Simulation summary

At the r2SCAN level, an In atom (bonded to 5 O at 2.05 to 2.33 Å) in amorphous InGaZnO_x (In/Ga/Zn molar ratio 3/2/1) (defect-free quenched configuration #5) (remark: such values missed their lab check, which had only other elements; a learned potential made the glass) shows a ¹¹⁵In C_Q of -315 MHz and a η (EFG) of 0.16. At the HSE06 on r2SCAN geometries level, an In atom (bonded to 6 O at 2.14 to 2.31 Å) (the lower in coupling of 2 such) in amorphous In-Ga-Zn oxide (In:Ga:Zn = 10:1:1) (defect-free, quenched sample 7) (remark: such values missed their lab check, which had only other elements; a learned potential made the glass) shows a ¹¹⁵In C_Q of 177 MHz. According to HSE06 on r2SCAN geometries, an In atom (bonded to 6 O at 2.12 to 2.26 Å) in amorphous In-Zn oxide (In:Zn = 1:1) (defect-free, quenched sample 6) (remark: such values missed their lab check, which had only other elements; a learned potential made the glass) has a ¹¹⁵In C_Q of -66 MHz. At the HSE06 on r2SCAN geometries level, an In atom (bonded to 5 O; to 6 O without the defect; 2.58 Å from the defect) at interstitial H (charge -1; as a hydroxyl; nearest metals Zn at 2.4 Å, In at 2.6 Å, Ga at 2.6 Å, In at 2.7 Å and In at 2.9 Å) in amorphous InGaZnO_x (In/Ga/Zn molar ratio 3/1/1) (remark: such values missed their lab check, which had only other elements; a learned potential made the glass; metals trap two of the electrons, and in HSE06 such forms are almost never as stable as charge +1; includes a lasting rearrangement of the glass) shows a ¹¹⁵In C_Q of 195 MHz.